In experiments on HgO (red, orthorhombic, Pnma), the formation enthalpy is -91 kJ/mol. mercury monoxide (Cmcm, no. 63) was studied in r2SCAN+rVV10, where its energy of formation equals -0.40 eV per atom.
AgBiAs2S6 (P312) was studied in HSE06 hybrid DFT, where its energy of formation equals -0.12 eV per atom.
Ruddlesden–Popper NaLaTiO₄ was studied in HSE06 hybrid DFT, where its energy of formation equals -3.09 eV per atom.
the lithium calcium chloride LiCaCl₃ (C2/m, no. 12) was studied in r2SCAN meta-GGA, where its energy of formation equals -2.45 eV per atom.
Within r2SCAN meta-GGA, titanium(II) telluride (P-6m2, no. 187) is found to have an energy of formation of -0.71 eV per atom.
Within r2SCAN meta-GGA, the potassium iridium sulfide KIrS₂ (R-3m, no. 166) is found to have an energy of formation of -0.88 eV per atom.
ScAsP₄ (P2₁/m, no. 11) was studied in HSE06 hybrid DFT, where its energy of formation equals -0.51 eV per atom.
intermetallic Hg₃PbBi (I4mm, no. 107) was studied in r2SCAN+rVV10, where its energy of formation equals 0.08 eV per atom.
Within r2SCAN meta-GGA, LiBiSe2 (R-3m) is found to have an energy of formation of -0.82 eV per atom.
the zirconium beryllium boride ZrBeB (Immm, no. 71) was studied in r2SCAN meta-GGA, where its energy of formation equals -0.60 eV per atom.
In experiments on CaHfO3 (Pnma), the formation enthalpy is -433 kcal/mol (298 K). calcium hafnium oxide (Ima2, no. 46) was studied in HSE06 hybrid DFT, where its energy of formation equals -3.40 eV per atom.
β-zirconium nitride iodide was studied in r2SCAN+rVV10, where its energy of formation equals -1.65 eV per atom.
LiSi₆S (R-3m, no. 166) was studied in r2SCAN meta-GGA, where its energy of formation equals -0.34 eV per atom.
Ba₄O₃(O₂) (P4mm, no. 99) was studied in DFT (PBEsol), where its energy of formation equals -2.38 eV per atom.
the cesium iodide CsI₄ (P2₁/c, no. 14) was studied in r2SCAN+rVV10, where its energy of formation equals -0.77 eV per atom.
Na3BO3 (Cmc21) was studied in DFT (PBEsol), where its energy of formation equals -1.99 eV per atom.
Hf₂Sb₃Te (Cm, no. 8) was studied in r2SCAN+rVV10, where its energy of formation equals -0.60 eV per atom.
Within r2SCAN meta-GGA, the rubidium uranium titanium oxide Rb₂UTiO₆ (P4mm, no. 99) is found to have an energy of formation of -2.94 eV per atom.
the barium magnesium cobalt hydride BaMg₂CoH₇ (P3m1, no. 156) was studied in r2SCAN+rVV10, where its energy of formation equals -0.34 eV per atom.
Within optB86b-vdW, Tl₂PbGeI₆ (R3, no. 146) is found to have an energy of formation of -0.49 eV per atom.
As measured, Bi2Se3 (R-3m) has a formation enthalpy of -33.9 kcal/mol, or -0.294 eV/atom (298 K, vapour pressure). Within r2SCAN+rVV10, Bi2Se3 (P-3m1) is found to have an energy of formation of -0.43 eV per atom.
Within DFT (PBE), Pt3TlInSe2 (R-3m) is found to have an energy of formation of -0.29 eV per atom.
BaAg₂GeS₄ (I-42m, no. 121) was studied in r2SCAN meta-GGA, where its energy of formation equals -0.93 eV per atom.
RuH3 (Pm-3m) was studied in r2SCAN meta-GGA, where its energy of formation equals 0.30 eV per atom.